Simulation summary

Task: estimate the r2SCAN meta-GGA result for Sn₄Ti₆Zr (R3̄m).
Answer: magnetic moment 0.00 μB/atom

Task: estimate the r2SCAN meta-GGA result for BaCuO₅Ru (P1̄).
Answer: magnetic moment 0.12 μB/atom